First-principles data

| Compound | Functional | Remark | log10 of the reverse rate constant in s⁻¹ at 300 °C, per site at unit coverages |
|---|---|---|---|
| Langmuir–Hinshelwood step cyclo[CH(O)CHCHCH₂CHCH](a) + O(a) → cyclo[CH(O)CHCHCHCHCH](a) + OH(a) over Rh(100) | harmonic transition-state theory on optB88-vdW//rev-vdW-DF2 | the same calculation in rev-vdW-DF2 missed its lab check on barriers; a lower minimum than the products' lies just after the saddle | 0.8 |